First-principles data

ordered Zr0.5Ti0.5N in #166; r2SCAN meta-GGA; volume 10.8 Å³/atom
CrOCl, free-standing 2D crystal; r2SCAN meta-GGA; ionization energy 6.12 eV
Hg2SO4 in P2/c, neutral O vacancy (site 1 of 2), 28-atom cell; r2SCAN+D3(BJ); mean outward shift of the defect site's first shell of neighbours -0.316 Å; largest shift of a host atom 1.204 Å
NbMo5 in #10, (100)-oriented surface, 11.0 Å thick film; DFT (PBE); mean distance to the nearest neighbour 2.618 Å; distance between the film's outermost nuclei 9.595 Å; shortest distance between two atoms 2.453 Å